Relaxed structures from a DFT study of these cases:
- atomic B on the Co/Si-terminated CoSi2(110) surface; 1.2 B atoms/nm²
- subsurface interstitial B under the Co/Si-terminated CoSi2(110) surface; 1.2 B atoms/nm²
- inward diffusion of B at the Co/Si-terminated CoSi2(110) surface; 1.2 B atoms/nm²
- outward diffusion of B at the Co/Si-terminated CoSi2(110) surface; 1.2 B atoms/nm²
- the transition state for diffusion of B into the Co/Si-terminated CoSi2(110) surface; 1.2 B atoms/nm²

They can include metastable forms, forms that only their symmetry keeps from distorting, and reference structures, such as a clean host or a free molecule. Many lattices were held, and may come from another functional. Learned potentials proposed many of the starting structures, and made any amorphous part.

A slab (1 B, 24 Co and 48 Si atoms), relaxed in rev-vdW-DF2 with the first 24 atoms held:
73
Lattice="9.2596 0 0 -3.0865 8.73 0 0 0 23" pbc="T T F"
Si 0.772 1.091 5.5
Co 3.086 1.091 5.5
Si 5.401 1.091 5.5
Co 0 3.274 5.5
Si 2.315 3.274 5.5
Si 6.945 3.274 5.5
Si -0.772 5.456 5.5
Si 3.858 5.456 5.5
Co 6.173 5.456 5.5
Si 0.772 7.639 5.5
Co 3.086 7.639 5.5
Si 5.402 7.639 5.5
Co 0 0 7.39
Si 2.315 0 7.39
Si 6.945 0 7.39
Si -0.772 2.183 7.39
Si 3.858 2.183 7.39
Co 6.173 2.183 7.39
Si 0.772 4.365 7.39
Co 3.087 4.365 7.39
Si 5.401 4.365 7.39
Si -2.315 6.548 7.39
Co 0 6.548 7.39
Si 2.315 6.548 7.39
Si 0.77 1.091 9.287
Co 3.087 1.091 9.283
Si 5.405 1.091 9.287
Co 0.005 3.279 9.274
Si 2.323 3.282 9.298
Si 6.946 3.271 9.287
Si 3.853 5.446 9.298
Si -0.765 5.466 9.298
Co 6.174 5.456 9.283
Si 0.765 7.63 9.298
Co 3.083 7.633 9.274
Si 5.402 7.641 9.287
Si 2.317 0.002 11.182
Si 6.953 0.009 11.154
Si 3.858 2.179 11.182
Co 6.17 2.184 11.176
Si 8.482 2.172 11.153
Si 0.772 4.363 11.168
Co 3.086 4.365 11.206
Si 5.405 4.366 11.182
Co 0.002 6.546 11.206
Si 2.317 6.548 11.168
Si 6.944 6.545 11.181
Co -3.082 8.727 11.176
Co -0.01 3.255 13.007
Co 3.101 7.654 13.006
Si 0.763 1.074 13.107
Co 3.089 1.089 13.052
Si 5.415 1.105 13.107
Si 2.313 3.29 13.125
Si 6.936 3.256 13.107
Si -0.75 5.456 13.125
Si 3.842 5.453 13.124
Co 6.176 5.454 13.052
Si 0.779 7.619 13.125
Si 5.415 7.653 13.107
Si 3.832 2.206 14.943
Si 5.37 4.382 14.942
Si -2.277 6.527 14.941
Si -0.739 8.703 14.944
Si 6.971 0.031 14.998
Si 8.467 2.147 14.999
Co 6.146 2.201 14.961
Si 0.574 4.08 15.006
Co 3.012 4.418 15.042
Co 0.081 6.49 15.042
Si 2.518 6.829 15.006
Co -3.054 8.707 14.962
B 1.547 5.454 15.901

A slab (1 B, 24 Co and 48 Si atoms), relaxed in rev-vdW-DF2 with the first 24 atoms held:
73
Lattice="9.2596 0 0 -3.0865 8.73 0 0 0 23" pbc="T T F"
Si 0.772 1.091 5.5
Co 3.086 1.091 5.5
Si 5.401 1.091 5.5
Co 0 3.274 5.5
Si 2.315 3.274 5.5
Si 6.945 3.274 5.5
Si -0.772 5.456 5.5
Si 3.858 5.456 5.5
Co 6.173 5.456 5.5
Si 0.772 7.639 5.5
Co 3.086 7.639 5.5
Si 5.402 7.639 5.5
Co 0 0 7.39
Si 2.315 0 7.39
Si 6.945 0 7.39
Si -0.772 2.183 7.39
Si 3.858 2.183 7.39
Co 6.173 2.183 7.39
Si 0.772 4.365 7.39
Co 3.087 4.365 7.39
Si 5.401 4.365 7.39
Si -2.315 6.548 7.39
Co 0 6.548 7.39
Si 2.315 6.548 7.39
Si 0.725 7.676 9.218
Si 0.763 1.094 9.283
Co 3.07 1.091 9.268
Si 5.412 1.135 9.288
Si 2.317 3.246 9.263
Co 0.003 3.291 9.283
Si 6.957 3.281 9.285
Si 3.915 5.392 9.264
Si -0.721 5.487 9.323
Co 6.217 5.485 9.296
Si 5.4 7.648 9.294
Co 3.036 7.614 9.378
B 1.891 7.874 11.077
Si 2.324 0.047 11.226
Si 7.018 0.087 11.155
Si 3.905 2.024 11.235
Si -0.737 2.204 11.182
Co 6.226 2.213 11.199
Co 3.185 4.112 11.195
Si 0.779 4.319 11.181
Si 5.462 4.358 11.174
Si 2.507 6.081 11.163
Si -2.219 6.562 11.183
Co 0.201 6.647 11.218
Co -3.055 8.723 11.193
Co 2.944 7.626 12.822
Co 0.008 3.294 13.042
Co 6.19 5.49 13.006
Si 0.72 1.091 13.143
Si 5.403 1.132 13.128
Si 6.954 3.29 13.136
Si 3.891 5.42 13.137
Si -0.747 5.478 13.118
Si 5.346 7.641 13.09
Co 3.044 1.077 13.206
Si 2.313 3.263 13.163
Si 0.69 7.655 13.253
Si 3.725 8.622 14.914
Si -0.732 2.239 14.979
Co 6.201 2.168 14.982
Si 3.907 2.27 14.952
Si 0.755 4.321 14.999
Co 3.093 4.41 14.983
Si 5.46 4.412 15.001
Co -0.043 6.512 15.033
Si 6.876 6.501 15.008
Si 2.33 6.614 14.951
Si -0.921 8.657 14.978
Co 6.049 8.716 14.965

A slab (1 B, 24 Co and 48 Si atoms), relaxed in rev-vdW-DF2 with the first 24 atoms held:
73
Lattice="9.2596 0 0 -3.0865 8.73 0 0 0 23" pbc="T T F"
Si 0.772 1.091 5.5
Co 3.086 1.091 5.5
Si 5.401 1.091 5.5
Co 0 3.274 5.5
Si 2.315 3.274 5.5
Si 6.945 3.274 5.5
Si -0.772 5.456 5.5
Si 3.858 5.456 5.5
Co 6.173 5.456 5.5
Si 0.772 7.639 5.5
Co 3.086 7.639 5.5
Si 5.402 7.639 5.5
Co 0 0 7.39
Si 2.315 0 7.39
Si 6.945 0 7.39
Si -0.772 2.183 7.39
Si 3.858 2.183 7.39
Co 6.173 2.183 7.39
Si 0.772 4.365 7.39
Co 3.087 4.365 7.39
Si 5.401 4.365 7.39
Si -2.315 6.548 7.39
Co 0 6.548 7.39
Si 2.315 6.548 7.39
Si -0.697 5.561 9.014
Co 3.025 1.038 9.304
Si 5.345 1.011 9.291
Si 2.249 3.223 9.289
Co 3.056 7.563 9.304
Si 5.375 7.559 9.288
Si 0.687 1.043 9.362
Si 6.808 3.08 9.395
Co -0.139 3.278 9.425
Co 6.223 5.326 9.425
Si 3.841 5.36 9.362
Si 0.732 7.582 9.362
B -1.334 4.663 10.509
Si 3.745 2.047 11.245
Co 2.978 4.243 11.244
Co -0.2 6.265 11.232
Si 2.19 6.422 11.177
Si -0.849 8.57 11.177
Si 3.768 8.578 11.245
Co 6.094 8.587 11.243
Co 6.044 2 11.282
Si 8.38 2.026 11.302
Si 5.289 4.211 11.303
Si 0.703 4.146 11.398
Si 6.761 6.41 11.398
Co 2.959 0.898 13.059
Co 2.947 7.455 13.059
Si 0.663 0.881 13.216
Si 5.272 0.909 13.199
Co -0.113 3.062 13.24
Si 2.237 3.088 13.198
Si 6.8 3.07 13.224
Si 3.696 5.284 13.216
Co 6.01 5.28 13.241
Si 0.631 7.44 13.152
Si 5.252 7.503 13.198
Si -0.906 5.266 13.251
Si 8.292 1.934 15.026
Si 5.232 4.098 15.026
Si 0.674 4.249 15.02
Si 2.231 6.415 15.049
Si 6.868 6.418 15.019
Si -0.869 8.607 15.049
Si 3.67 1.939 15.057
Co 6.013 1.957 15.083
Co 2.948 4.177 15.072
Co -0.103 6.402 15.057
Si 3.691 8.472 15.057
Co 6.041 8.537 15.072

A slab (1 B, 24 Co and 48 Si atoms), relaxed in rev-vdW-DF2 with the first 24 atoms held:
73
Lattice="9.2596 0 0 -3.0865 8.73 0 0 0 23" pbc="T T F"
Si 0.772 1.091 5.5
Co 3.086 1.091 5.5
Si 5.401 1.091 5.5
Co 0 3.274 5.5
Si 2.315 3.274 5.5
Si 6.945 3.274 5.5
Si -0.772 5.456 5.5
Si 3.858 5.456 5.5
Co 6.173 5.456 5.5
Si 0.772 7.639 5.5
Co 3.086 7.639 5.5
Si 5.402 7.639 5.5
Co 0 0 7.39
Si 2.315 0 7.39
Si 6.945 0 7.39
Si -0.772 2.183 7.39
Si 3.858 2.183 7.39
Co 6.173 2.183 7.39
Si 0.772 4.365 7.39
Co 3.087 4.365 7.39
Si 5.401 4.365 7.39
Si -2.315 6.548 7.39
Co 0 6.548 7.39
Si 2.315 6.548 7.39
Si 0.758 1.08 9.302
Co 3.076 1.09 9.277
Si 5.398 1.088 9.286
Co -0.004 3.268 9.278
Si 2.312 3.275 9.282
Si 6.939 3.257 9.302
Co 6.176 5.446 9.277
Si -0.769 5.453 9.282
Si 3.862 5.453 9.282
Si 0.767 7.641 9.282
Co 3.087 7.639 9.314
Si 5.4 7.635 9.286
Si 2.294 0.014 11.171
Co 6.169 2.146 11.196
Si 3.862 2.182 11.157
Si 8.479 2.169 11.165
Si 0.776 4.37 11.155
Co 3.099 4.366 11.166
Si 5.423 4.35 11.171
Si -2.316 6.55 11.157
Co -0.003 6.558 11.166
Si 2.318 6.551 11.193
Co 6.14 8.713 11.196
Si 3.828 8.686 11.259
Co 3.102 1.12 13.035
Co -0.002 3.27 13.015
Si 3.9 5.432 13.046
Co 6.197 5.48 13.036
Si 0.736 7.67 13.045
Si 0.781 1.096 13.087
Si 5.412 1.104 13.141
Si 2.324 3.3 13.093
Si 6.947 3.283 13.087
Si -0.749 5.473 13.093
Si 5.41 7.652 13.142
Co 3.022 7.548 13.216
B 2.015 6.119 14.221
Si 7.023 0.109 14.943
Si 3.841 2.274 14.928
Si 0.751 4.335 14.909
Si -2.22 6.563 14.929
Co 0.081 0.035 14.954
Si 2.397 0.052 14.98
Si -0.743 2.223 14.981
Co 6.179 2.27 14.954
Si 5.423 4.458 14.979
Co 3.069 4.562 14.959
Co 0.195 6.598 14.96
Si 2.653 7.041 15.869

A slab (1 B, 24 Co and 48 Si atoms), relaxed in rev-vdW-DF2 with the first 24 atoms held:
73
Lattice="9.2596 0 0 -3.0865 8.73 0 0 0 23" pbc="T T F"
Si 0.772 1.091 5.5
Co 3.086 1.091 5.5
Si 5.401 1.091 5.5
Co 0 3.274 5.5
Si 2.315 3.274 5.5
Si 6.945 3.274 5.5
Si -0.772 5.456 5.5
Si 3.858 5.456 5.5
Co 6.173 5.456 5.5
Si 0.772 7.639 5.5
Co 3.086 7.639 5.5
Si 5.402 7.639 5.5
Co 0 0 7.39
Si 2.315 0 7.39
Si 6.945 0 7.39
Si -0.772 2.183 7.39
Si 3.858 2.183 7.39
Co 6.173 2.183 7.39
Si 0.772 4.365 7.39
Co 3.087 4.365 7.39
Si 5.401 4.365 7.39
Si -2.315 6.548 7.39
Co 0 6.548 7.39
Si 2.315 6.548 7.39
Si 0.777 1.095 9.279
Co 3.091 1.088 9.306
Si 5.399 1.098 9.272
Co -0.002 3.275 9.309
Si 2.314 3.267 9.279
Si 6.946 3.288 9.267
Si 3.848 5.426 9.294
Si -0.784 5.451 9.267
Co 6.158 5.467 9.313
Si 0.765 7.639 9.272
Co 3.095 7.633 9.271
Si 5.426 7.659 9.294
Si 7.015 0.061 11.072
Co 6.18 2.231 11.144
Co -0.043 6.525 11.144
Si 2.281 6.461 11.072
Co 0.045 0.047 11.212
Si 2.328 0.023 11.212
Si -0.757 2.233 11.24
Si 3.84 2.162 11.212
Si 0.728 4.334 11.24
Co 3.057 4.307 11.212
Si 5.386 4.403 11.213
Si 6.904 6.549 11.213
Co 3.163 7.585 12.816
Si 5.433 0.983 12.874
Si 0.884 7.644 12.874
Si 0.745 1.149 13.139
Si 6.815 3.225 13.121
Si 2.251 3.279 13.139
Si 3.821 5.431 13.082
Si -0.769 5.594 13.121
Si 5.412 7.682 13.082
Co 3.127 1.062 13.179
Co 6.172 5.457 13.244
Co -0.113 3.354 13.277
Si 5.207 4.145 14.846
Si -2.172 6.804 14.845
Co 5.696 1.856 14.88
Si 8.071 2.102 14.925
Si 0.709 4.785 14.925
Si 2.405 6.678 14.908
Co 0.148 7.106 14.88
Si 3.765 8.601 14.908
Co 9.127 0.107 14.973
B 4.131 0.352 15.008
Co 2.941 4.454 14.972
Si 2.064 0.327 15.34
Si 3.466 2.31 15.339

A slab (1 B, 24 Co and 48 Si atoms), relaxed in rev-vdW-DF2 with the first 24 atoms held:
73
Lattice="9.2596 0 0 -3.0865 8.73 0 0 0 23" pbc="T T F"
Si 0.772 1.091 5.5
Co 3.086 1.091 5.5
Si 5.401 1.091 5.5
Co 0 3.274 5.5
Si 2.315 3.274 5.5
Si 6.945 3.274 5.5
Si -0.772 5.456 5.5
Si 3.858 5.456 5.5
Co 6.173 5.456 5.5
Si 0.772 7.639 5.5
Co 3.086 7.639 5.5
Si 5.402 7.639 5.5
Co 0 0 7.39
Si 2.315 0 7.39
Si 6.945 0 7.39
Si -0.772 2.183 7.39
Si 3.858 2.183 7.39
Co 6.173 2.183 7.39
Si 0.772 4.365 7.39
Co 3.087 4.365 7.39
Si 5.401 4.365 7.39
Si -2.315 6.548 7.39
Co 0 6.548 7.39
Si 2.315 6.548 7.39
Si 0.769 1.092 9.285
Co 3.082 1.094 9.318
Si 5.401 1.087 9.28
Co -0.003 3.283 9.273
Si 2.314 3.278 9.281
Si 6.941 3.266 9.287
Si -0.763 5.473 9.301
Si 3.867 5.456 9.277
Co 6.183 5.457 9.279
Si 0.774 7.645 9.285
Co 3.096 7.638 9.285
Si 5.415 7.644 9.296
Si 8.476 2.163 11.142
Si 0.768 4.4 11.146
Co 0.02 0.003 11.192
Co 6.164 2.146 11.174
Si 3.851 2.172 11.207
Si 5.413 4.347 11.152
Co 3.095 4.369 11.159
Si -2.301 6.553 11.161
Co 0.014 6.597 11.197
Si 2.323 6.553 11.171
Si 3.865 8.698 11.195
Si 2.339 0.044 11.256
Co -0.005 3.266 12.968
Si 2.276 3.294 13.012
Co 6.17 5.459 13.014
Si 0.758 1.081 13.116
Si 5.42 1.076 13.088
Si 6.957 3.268 13.063
Si -0.778 5.445 13.07
Si 3.86 5.401 13.096
Si 0.758 7.63 13.147
Co 3.066 7.589 13.104
Si 5.406 7.627 13.088
Co 3.125 1.18 13.241
B 4.251 2.47 14.366
Si 6.935 0.021 14.919
Si -0.76 2.22 14.929
Co 6.138 2.195 14.923
Si 5.412 4.38 14.912
Si 2.289 6.351 14.903
Si -0.84 8.568 14.937
Co 6.119 8.705 14.945
Co 3.085 4.099 14.961
Si 0.72 4.227 14.976
Co -0.014 6.432 14.958
Si 6.894 6.491 14.997
Si 2.932 1.917 15.826

A slab (1 B, 24 Co and 48 Si atoms), relaxed in rev-vdW-DF2 with the first 24 atoms held:
73
Lattice="9.2596 0 0 -3.0865 8.73 0 0 0 23" pbc="T T F"
Si 0.772 1.091 5.5
Co 3.086 1.091 5.5
Si 5.401 1.091 5.5
Co 0 3.274 5.5
Si 2.315 3.274 5.5
Si 6.945 3.274 5.5
Si -0.772 5.456 5.5
Si 3.858 5.456 5.5
Co 6.173 5.456 5.5
Si 0.772 7.639 5.5
Co 3.086 7.639 5.5
Si 5.402 7.639 5.5
Co 0 0 7.39
Si 2.315 0 7.39
Si 6.945 0 7.39
Si -0.772 2.183 7.39
Si 3.858 2.183 7.39
Co 6.173 2.183 7.39
Si 0.772 4.365 7.39
Co 3.087 4.365 7.39
Si 5.401 4.365 7.39
Si -2.315 6.548 7.39
Co 0 6.548 7.39
Si 2.315 6.548 7.39
Si 0.771 1.088 9.288
Co 3.09 1.097 9.275
Si 5.409 1.101 9.298
Co 0 3.273 9.283
Si 2.32 3.284 9.298
Si 6.939 3.264 9.299
Si 3.851 5.448 9.298
Co 6.169 5.45 9.275
Si -0.771 5.457 9.287
Si 0.771 7.639 9.287
Co 3.087 7.639 9.283
Si 5.404 7.64 9.287
Co 9.253 0.004 11.178
Si -0.769 2.187 11.183
Si 3.855 2.182 11.169
Co 6.171 2.185 11.207
Si 0.766 4.363 11.183
Co 3.086 4.366 11.207
Si 5.401 4.369 11.169
Co 0.001 6.547 11.176
Si -2.31 6.558 11.154
Si 2.315 6.553 11.184
Si -0.779 8.722 11.154
Si 3.853 8.727 11.183
Co 3.07 1.078 13.006
Co 6.182 5.476 13.007
Si 0.757 1.077 13.105
Si 5.395 1.111 13.124
Co -0.002 3.276 13.058
Si 2.331 3.279 13.123
Si 6.924 3.274 13.124
Si 3.86 5.442 13.123
Si -0.763 5.475 13.105
Si 0.758 7.626 13.105
Co 3.083 7.641 13.055
Si 5.409 7.657 13.106
Si 6.915 0.028 14.942
Si 8.449 2.199 14.939
Si 0.808 4.353 14.94
Si 2.341 6.523 14.944
Co 9.227 0.023 14.96
Si 3.657 1.899 15.005
Co 6.093 2.238 15.04
Co 3.163 4.313 15.039
Si 5.603 4.649 15.005
Co 0.028 6.529 14.959
Si -2.293 6.583 14.995
Si -0.799 8.699 14.991
B 4.627 3.276 15.898

A slab (1 B, 24 Co and 48 Si atoms), relaxed in rev-vdW-DF2 with the first 24 atoms held:
73
Lattice="9.2596 0 0 -3.0865 8.73 0 0 0 23" pbc="T T F"
Si 0.772 1.091 5.5
Co 3.086 1.091 5.5
Si 5.401 1.091 5.5
Co 0 3.274 5.5
Si 2.315 3.274 5.5
Si 6.945 3.274 5.5
Si -0.772 5.456 5.5
Si 3.858 5.456 5.5
Co 6.173 5.456 5.5
Si 0.772 7.639 5.5
Co 3.086 7.639 5.5
Si 5.402 7.639 5.5
Co 0 0 7.39
Si 2.315 0 7.39
Si 6.945 0 7.39
Si -0.772 2.183 7.39
Si 3.858 2.183 7.39
Co 6.173 2.183 7.39
Si 0.772 4.365 7.39
Co 3.087 4.365 7.39
Si 5.401 4.365 7.39
Si -2.315 6.548 7.39
Co 0 6.548 7.39
Si 2.315 6.548 7.39
Co 6.166 5.433 9.243
Si 0.783 1.028 9.31
Co 3.111 1.105 9.307
Co 0.001 3.224 9.294
Si 2.305 3.281 9.28
Si 6.929 3.255 9.327
Si -0.748 5.428 9.262
Si 3.823 5.47 9.277
Si 0.767 7.638 9.286
Si 5.402 7.641 9.279
Co 3.087 7.666 9.29
Si 5.432 1.143 9.355
Si -2.24 6.552 11.015
Si -0.709 2.082 11.117
Si 5.327 4.425 11.122
Si 2.305 0.016 11.18
Si 3.873 2.214 11.188
Si 0.708 4.359 11.2
Co 3.028 4.371 11.187
Co 0.007 6.549 11.168
Si 2.29 6.579 11.186
Si 3.803 8.716 11.202
Co 6.132 8.622 11.293
Co 6.279 2.249 11.408
Co 5.972 5.889 12.866
Co 3 1.174 13.023
Co -0.29 3.257 13.028
Si 5.277 1.089 13.138
Si 2.168 3.335 13.11
Si 6.635 3.884 13.133
Si 3.703 5.508 13.116
Si -0.86 5.601 13.094
Si 0.659 7.692 13.12
Co 2.962 7.68 13.085
Si 0.716 1.115 13.19
B 7.321 2.068 13.211
Si 5.248 7.927 13.34
Co 6.169 2.364 14.813
Si 0.595 4.412 14.945
Co 2.919 4.446 14.946
Si 2.332 0.201 15.038
Si 3.781 2.281 14.967
Co -0.17 6.648 14.981
Si 6.76 6.579 14.967
Si 2.159 6.651 14.982
Si 6.82 0.075 15.093
Si 5.256 4.608 15.058
Co 0.031 0.111 15.172
Si -0.748 2.269 15.154

A slab (1 B, 24 Co and 48 Si atoms), relaxed in rev-vdW-DF2 with the first 24 atoms held:
73
Lattice="9.2596 0 0 -3.0865 8.73 0 0 0 23" pbc="T T F"
Si 0.772 1.091 5.5
Co 3.086 1.091 5.5
Si 5.401 1.091 5.5
Co 0 3.274 5.5
Si 2.315 3.274 5.5
Si 6.945 3.274 5.5
Si -0.772 5.456 5.5
Si 3.858 5.456 5.5
Co 6.173 5.456 5.5
Si 0.772 7.639 5.5
Co 3.086 7.639 5.5
Si 5.402 7.639 5.5
Co 0 0 7.39
Si 2.315 0 7.39
Si 6.945 0 7.39
Si -0.772 2.183 7.39
Si 3.858 2.183 7.39
Co 6.173 2.183 7.39
Si 0.772 4.365 7.39
Co 3.087 4.365 7.39
Si 5.401 4.365 7.39
Si -2.315 6.548 7.39
Co 0 6.548 7.39
Si 2.315 6.548 7.39
Si 5.378 1.058 9.233
Si 6.967 3.305 9.225
Si 0.76 1.085 9.298
Co 3.07 1.099 9.295
Co 0.013 3.277 9.302
Si 2.321 3.288 9.292
Si 3.857 5.443 9.298
Si -0.762 5.469 9.297
Co 6.172 5.47 9.302
Si 0.776 7.644 9.27
Co 3.1 7.625 9.295
Si 5.413 7.649 9.292
Co 6.167 2.173 11.042
Si 2.345 0.042 11.214
Si 3.847 2.182 11.171
Si 8.453 2.186 11.173
Si 5.417 4.333 11.173
Si 0.746 4.35 11.206
Co 3.068 4.38 11.224
Si 6.94 6.518 11.206
Co 0.032 6.592 11.172
Si 2.345 6.59 11.214
Co -3.066 8.717 11.224
Si 3.862 8.719 11.171
B 6.944 3.273 12.551
Si -0.75 5.487 12.948
Si 5.499 1.229 12.984
Si 0.791 1.125 13.086
Co -0.26 3.272 13.116
Si 2.255 3.292 13.087
Co 6.258 5.21 13.116
Si 3.883 5.486 13.086
Si 0.763 7.627 13.107
Si 5.439 7.588 13.087
Co 3.159 1.133 13.209
Co 3.102 7.721 13.209
Co 6.61 2.801 14.453
Si 7.069 0.456 14.731
Si 4.246 2.452 14.731
Co 0.026 0.036 14.939
Co 3.112 4.401 14.939
Si 2.155 6.463 14.874
Si -0.798 8.551 14.874
Si 0.901 4.221 15.007
Co -0.184 6.288 14.956
Si 6.766 6.622 15.007
Si -0.465 2.197 15.209
Si 5.313 4.659 15.208
Si -1.503 4.42 15.637

A slab (1 B, 24 Co and 48 Si atoms), relaxed in rev-vdW-DF2 with the first 24 atoms held:
73
Lattice="9.2596 0 0 -3.0865 8.73 0 0 0 23" pbc="T T F"
Si 0.772 1.091 5.5
Co 3.086 1.091 5.5
Si 5.401 1.091 5.5
Co 0 3.274 5.5
Si 2.315 3.274 5.5
Si 6.945 3.274 5.5
Si -0.772 5.456 5.5
Si 3.858 5.456 5.5
Co 6.173 5.456 5.5
Si 0.772 7.639 5.5
Co 3.086 7.639 5.5
Si 5.402 7.639 5.5
Co 0 0 7.39
Si 2.315 0 7.39
Si 6.945 0 7.39
Si -0.772 2.183 7.39
Si 3.858 2.183 7.39
Co 6.173 2.183 7.39
Si 0.772 4.365 7.39
Co 3.087 4.365 7.39
Si 5.401 4.365 7.39
Si -2.315 6.548 7.39
Co 0 6.548 7.39
Si 2.315 6.548 7.39
Si 0.833 1.112 9.218
Si 5.377 7.576 9.221
Co 3.149 1.132 9.296
Co 0.004 3.287 9.283
Si 2.32 3.309 9.306
Co 6.153 5.392 9.288
Si -0.787 5.466 9.277
Si 3.822 5.453 9.306
Si 0.755 7.644 9.276
Co 3.061 7.643 9.275
Si 5.448 1.135 9.366
Si 6.925 3.232 9.363
Co 6.174 8.707 11.015
Si 2.3 0.013 11.119
Si -0.723 2.159 11.078
Si 6.907 6.548 11.14
Si 3.844 8.685 11.129
Si 3.892 2.218 11.204
Si 0.732 4.399 11.199
Co 3.061 4.388 11.225
Si 5.385 4.359 11.213
Co -0.037 6.565 11.179
Si 2.27 6.585 11.2
Co 6.305 2.134 11.536
Si 0.732 1.134 12.875
Si 5.266 7.69 12.933
Co 2.938 1.182 12.992
Co 6.053 5.578 13.031
Co -0.174 3.369 13.063
Si 2.181 3.381 13.132
Si -0.904 5.589 13.115
Si 3.714 5.564 13.144
Si 0.623 7.731 13.102
Co 2.943 7.78 13.061
Si 5.169 1.236 13.343
B 7.912 1.803 13.26
Si 6.604 3.466 13.422
Co 8.8 0.389 14.614
Si 1.955 0.177 14.95
Si 0.605 4.514 14.949
Co -0.214 6.72 14.941
Si 6.678 6.844 14.945
Co 2.968 4.445 15.017
Si 2.143 6.678 14.978
Si 6.54 0.221 15.127
Si 3.379 2.154 15.079
Si 5.259 4.847 15.148
Co 5.632 2.535 15.25
Si 8.078 2.512 15.323

A slab (1 B, 24 Co and 48 Si atoms), relaxed in rev-vdW-DF2 with the first 24 atoms held:
73
Lattice="9.2596 0 0 -3.0865 8.73 0 0 0 23" pbc="T T F"
Si 0.772 1.091 5.5
Co 3.086 1.091 5.5
Si 5.401 1.091 5.5
Co 0 3.274 5.5
Si 2.315 3.274 5.5
Si 6.945 3.274 5.5
Si -0.772 5.456 5.5
Si 3.858 5.456 5.5
Co 6.173 5.456 5.5
Si 0.772 7.639 5.5
Co 3.086 7.639 5.5
Si 5.402 7.639 5.5
Co 0 0 7.39
Si 2.315 0 7.39
Si 6.945 0 7.39
Si -0.772 2.183 7.39
Si 3.858 2.183 7.39
Co 6.173 2.183 7.39
Si 0.772 4.365 7.39
Co 3.087 4.365 7.39
Si 5.401 4.365 7.39
Si -2.315 6.548 7.39
Co 0 6.548 7.39
Si 2.315 6.548 7.39
Co 0.033 3.307 9.229
Si 0.783 1.07 9.283
Co 3.116 1.088 9.3
Si 5.442 1.105 9.336
Si 6.924 3.248 9.323
Si 2.33 3.274 9.285
Si 3.831 5.432 9.309
Co 6.155 5.436 9.3
Si -0.791 5.459 9.268
Si 0.751 7.611 9.295
Co 3.064 7.619 9.283
Si 5.389 7.639 9.297
Si -0.688 2.273 10.989
Si -0.828 8.706 11.138
Si 3.928 2.161 11.184
Co 3.072 4.314 11.211
Si 5.396 4.315 11.186
Si 0.746 4.357 11.211
Co -0.078 6.521 11.192
Si 2.243 6.49 11.17
Si 6.864 6.57 11.191
Si 3.724 8.589 11.22
Co 9.124 0.067 11.255
Co 6.355 2.096 11.427
B 8.167 1.353 12.839
Si 0.952 1.092 13.037
Co 3.113 1.071 12.974
Co -0.158 3.19 13.031
Co 6.064 5.46 13.027
Si 5.197 7.552 13.04
Si 2.241 3.269 13.126
Si -0.884 5.446 13.117
Co 2.893 7.543 13.087
Si 3.735 5.399 13.167
Si 0.614 7.595 13.157
Si 5.341 1.098 13.259
Si 6.745 3.327 13.352
Co 8.965 0.204 14.652
Si 2.125 0.017 15.012
Si 6.686 0.051 15.027
Si 3.556 2.01 15.049
Si 0.625 4.318 14.974
Co 3 4.275 15.033
Co -0.177 6.525 14.976
Si 2.16 6.481 14.997
Si 6.74 6.669 14.966
Si 5.32 4.627 15.101
Co 5.836 2.343 15.187
Si 8.222 2.339 15.162

A slab (1 B, 24 Co and 48 Si atoms), relaxed in rev-vdW-DF2 with the first 24 atoms held:
73
Lattice="9.2596 0 0 -3.0865 8.73 0 0 0 23" pbc="T T F"
Si 0.772 1.091 5.5
Co 3.086 1.091 5.5
Si 5.401 1.091 5.5
Co 0 3.274 5.5
Si 2.315 3.274 5.5
Si 6.945 3.274 5.5
Si -0.772 5.456 5.5
Si 3.858 5.456 5.5
Co 6.173 5.456 5.5
Si 0.772 7.639 5.5
Co 3.086 7.639 5.5
Si 5.402 7.639 5.5
Co 0 0 7.39
Si 2.315 0 7.39
Si 6.945 0 7.39
Si -0.772 2.183 7.39
Si 3.858 2.183 7.39
Co 6.173 2.183 7.39
Si 0.772 4.365 7.39
Co 3.087 4.365 7.39
Si 5.401 4.365 7.39
Si -2.315 6.548 7.39
Co 0 6.548 7.39
Si 2.315 6.548 7.39
Si 0.767 1.077 9.298
Co 3.079 1.099 9.279
Si 5.396 1.083 9.287
Co 0.007 3.27 9.283
Si 2.316 3.28 9.295
Si 6.945 3.274 9.252
Si 3.846 5.447 9.298
Si -0.769 5.46 9.294
Co 6.167 5.461 9.283
Si 0.777 7.647 9.29
Co 3.096 7.634 9.279
Si 5.407 7.642 9.295
Si 2.32 0.01 11.181
Si 6.935 0.001 11.179
Si 3.863 2.174 11.179
Co 6.168 2.175 11.163
Si 8.482 2.172 11.154
Si 0.745 4.358 11.204
Co 3.066 4.357 11.219
Si 5.394 4.356 11.154
Si 6.947 6.52 11.204
Co 0.014 6.567 11.18
Si 2.323 6.556 11.181
Co 6.172 8.708 11.219
B 7.12 3.521 12.255
Co 3.054 1.138 13.048
Co 3.142 7.623 13.048
Si 0.714 1.107 13.126
Co -0.232 3.303 13.075
Si 2.228 3.306 13.135
Co 6.278 5.247 13.075
Si 3.893 5.407 13.126
Si -0.697 5.562 13.111
Si 5.461 7.567 13.135
Si 0.803 7.682 13.101
Si 5.425 1.123 13.225
Si 6.948 3.279 14.219
Si 2.331 0 14.95
Si 3.749 2.134 15.015
Si 0.756 4.34 15.024
Co 3.076 4.366 14.99
Si 6.926 6.525 15.024
Co 0.016 6.569 14.974
Si 2.31 6.562 14.95
Si 3.849 8.61 15.015
Co -3.081 8.72 14.99
Si -0.433 2.206 15.264
Si 5.311 4.693 15.265
Co 5.945 1.859 15.408
